Simulation summary

HSE06 run on intermetallic V₁₀InGa (C2/m, #12) finished: bulk modulus B = 183 GPa
HSEsol run on intermetallic NiPtSn₂ (P3̄m1, #164) finished: volume = 18.0 Å³/atom
r2SCAN run on Fr2MoCuI6 (Fm-3m) (remark: not the ground state) finished: computed electronic band gap = 0.66 eV
PBEsol run on In₅Ga₂Sb₅As₂ (R3m, #160), under 3 GPa pressure (remark: without LO-TO splitting) finished: highest phonon wavenumber at q = 0 (without LO–TO splitting) = 225 cm⁻¹